DFT results

When Li$_2$InO$_2$F (space group P$\bar{3}$m1) is calculated with r2SCAN, the formation enthalpy is -2.36 eV/atom.